Computed values

Within DFT-r2SCAN, defect chalcopyrite manganese selenogallate (at 300 K) is found to have a frequency at which the normalised accumulated lattice thermal conductivity for 100 nm crystallites reaches 50% of 46 cm-1 and a frequency at which the normalised accumulated lattice thermal conductivity for 100 nm crystallites reaches 90% of 90 cm-1.